Simulation summary

| formula | space group | system | functional | WGP ER (λ = 365 nm) [dB] | WGP transmission T (λ = 365 nm) [%] |
|---|---|---|---|---|---|
| MnPt8 | I4/mmm | - | Meep, on r2SCAN | 29.5 | 70 |
| In2TiMg | P4/mmm | gap: HSE06, wavelength: 365, period: 100, width: 30, height: 150 | Meep, on PBEsol | 41.3 | 64 |
| Mn5Fe5Si6 | Amm2 | - | Meep, on r2SCAN | 24.9 | 65 |
| Bi2Ba2CsO7 | I4mm | - | Meep, on r2SCAN | 5.3 | 79 |
| TiSe5 | Cmcm | - | Meep, on r2SCAN | 28.6 | 65 |
| CrFe3Zn2O8 | R-3m | - | Meep, on r2SCAN+U with the gap of HSE06 | 2.3 | 91 |
| Sc3Te3Se | I4_132 | - | Meep, on r2SCAN+rVV10 | 21.0 | 69 |
| Hf4InN3 | P6_3/mmc | - | Meep, on r2SCAN | 19.8 | 63 |
| Y5AsSe4 | Immm | - | Meep, on r2SCAN | 8.6 | 76 |
| Ni7Gd3B2 | P6_3/mmc | - | Meep, on r2SCAN | 28.8 | 66 |
| SnHfSc | P4/nmm | - | Meep, on r2SCAN | 20.4 | 65 |
| BiFe2O | I4_1/amd | - | Meep, on r2SCAN | 22.3 | 68 |
| TiNiLi2O4 | P2/m | - | Meep, on r2SCAN+U with the gap of HSE06 | 0.2 | 96 |
| Ga2Ti5C3 | R-3m | - | Meep, on r2SCAN | 30.0 | 65 |
| Sr3Ir2O7 | P2/c | - | Meep, on r2SCAN with the gap of HSE06 | 14.0 | 70 |
| Co4Sc3P4 | Immm | - | Meep, on r2SCAN | 28.7 | 65 |
| BiGd2O2 | I4/mmm | - | Meep, on r2SCAN | 14.7 | 73 |
| InZn5Co6 | P2/m | gap: HSE06, wavelength: 365, period: 100, width: 30, height: 150 | Meep, on r2SCAN | 28.5 | 65 |
| InZrPd2 | Fm-3m | - | Meep, on r2SCAN | 35.7 | 63 |
| Ti2InN | P63/mmc | - | Meep, on r2SCAN | 25.4 | 65 |
| Pd2Zr | I4/mmm | - | Meep, on r2SCAN | 48.7 | 60 |
| Nb2LiO5 | P1 | - | Meep, on r2SCAN with the gap of HSE06 | 3.1 | 88 |
| Pt12MnHf3 | P4/mmm | - | Meep, on r2SCAN | 37.1 | 66 |
| CaIn5O8 | F-43m | - | Meep, on r2SCAN | 0.8 | 92 |